Simulation summary

Task: estimate the HSE06 ΔSCF on r²SCAN+rVV10 geometries result for a surface O atom (bonded to H and Si, and to In of the adsorbate; donating an H bond to Cl; 0.1 Å above the adsorbate-free surface's top heavy atom) beside the adsorbed product of the step In-O-H* + HfCl4 → In-O-HfCl3* + HCl (earlier: InMe3 binds at O-H and loses Me as CH4, then H2O replaces the grafted group's Me with OH, releasing CH4 (twice)) on hydroxylated α-cristobalite SiO2(101) (single silanols, 4.9 OH/nm²) (coverage 0.61 per nm²) (remark: its lab check passed, but had no case like this; the product may have lower forms).
Answer: O 1s core-level binding energy (CLBE, from the surface's pre-adsorption vacuum level, aligned to one measured peak) 539.34 eV and O 1s BE shift from the substrate signal 1.39 eV